We ran r2SCAN on Cr substituting for Mn in MnRh2Al [Fm-3m] (1 in 8) and found that its substitution energy E_sub is 0.61 eV. When HoAu2 [I4/mmm] is calculated with r2SCAN, the net magnetization is 1.31 μ_B/atom. We ran PBEsol on rhombohedral CoAg [R-3m] and found that its unit-cell parameter a is 2.671 angstrom and its c-axis lattice parameter is 13.33 angstrom. We ran PBEsol on the (100) face of tetragonal YRhAu2 [I-4m2] (10.4 Å thick) and found that its vacuum work function is 3.91 eV.